Calculated properties

formula	symmetry	system	method	remark	result
beta-Si3N4	P63/m	vacancy of Si, net spin 1 μB at charge -3 and 0 μB at charge -4	r²SCAN	an unsure charge correction	ΔQ (-3/-4) 1.14 amu^½ Å; largest shift in atomic position between the relaxed -3 and -4 charge states 0.12 Å
alpha-quartz silicon(IV) oxide	-	substitutional osmium impurity at the silicon site, total magnetic moment 3 μB for q = -1 and 2 μB for q = -2, metastable configuration at q = -2	r²SCAN	-	ΔQ (-1/-2) 4.24 amu^½ Å; largest shift in atomic position between the relaxed -1 and -2 charge states 0.38 Å
monoclinic hafnium dioxide	#14	substitutional ruthenium impurity at the hafnium site, spin state with total moment 1 μB for defect charge -1 and 0 μB for defect charge -2	DD-r2SCAN	-	ΔQ (-1/-2) 1.94 amu^½ Å; largest shift in atomic position between the relaxed -1 and -2 charge states 0.14 Å
4H-carborundum	#186	carbon–silicon divacancy, at the h site of C and the k site of Si, spin moment 0 μB in charge state -2 and 1 μB in charge state -3	r²SCAN	one charge would lose its carrier to a band	ΔQ (-2/-3) 1.54 amu^½ Å; largest shift in atomic position between the relaxed -2 and -3 charge states 0.17 Å
wurtzite gallium mononitride	#186	substitutional boron impurity at the gallium site neighboring the gallium vacancy, total magnetic moment 3 μB for q = 0 and 2 μB for q = -1, metastable configuration at q = -1	HSE06	the spin is unsure	ΔQ (0/-1) 1.65 amu^½ Å; largest shift in atomic position between the relaxed 0 and -1 charge states 0.12 Å
c-elemental silicon	-	single vacancy neighboring interstitial chlorine, spin state with total moment 0 μB for defect charge +1 and 1 μB for defect charge 0	HISS	may be a broken-symmetry spin state	ΔQ (+1/0) 3.48 amu^½ Å; largest shift in atomic position between the relaxed +1 and 0 charge states 0.49 Å
monoclinic InGaZnO₄ (indium gallium zinc oxide)	#10	oxygen–zinc divacancy, cation-ordered cell, O site with 2 Ga + 2 Zn neighbours and average bond length 1.99 Å, M = 1 μB at charge +1, M = 0 μB at charge 0	r²SCAN	one charge is never the lowest (negative U)	ΔQ (+1/0) 0.98 amu^½ Å; largest shift in atomic position between the relaxed +1 and 0 charge states 0.04 Å